Simulation summary

formula & symmetry & system & method & specific surface energy [J/m^2] \\
\hline
Ca3Pd6Bi5 & Immm & (012) surface & r²SCAN & 0.62 \\
(100)-oriented HfGe$_2$O$_6$ surface & C2/c, No. 15 & - & r²SCAN & 0.89 \\
TiMoPd6 & Pmm2 & (010) surface & r²SCAN & 2.09 \\
yttrium indium antimonide (YIn$_{15}$Sb$_{16}$) & Cm, No. 8 & (043) slab & r²SCAN+rVV10 & 0.50 \\
iron aluminum germanide (Fe$_3$Al$_2$Ge) & P$\bar{3}$m1, No. 164 & (11$\bar{2}$0) slab & r²SCAN & 1.48 \\
(021)-oriented LiGe$_2$As$_3$ surface & Cc, No. 9 & - & r²SCAN+rVV10 & 0.65 \\
Mg$_{30}$YNaO$_{32}$(001) surface & P4/mmm, no. 123 & - & r²SCAN & 0.97 \\
Y$_2$Mn$_2$Co$_{15}$ intermetallic & R$\bar{3}$m, No. 166 & (01$\bar{1}$1) slab & r²SCAN & 2.20 \\
CaCu2Sn2 & C2/m & (100) surface & r²SCAN & 0.79 \\
strontium iridium germanide (SrIrGe$_3$) & I4mm, No. 107 & (100) slab & r²SCAN & 0.94 \\
Rb$_3$InBi$_2$ intermetallic & Ibam, No. 72 & (141) slab & r²SCAN+rVV10 & 0.28 \\
Hf2CuN & Cmcm & (130) surface & GGA-PBEsol & 2.06 \\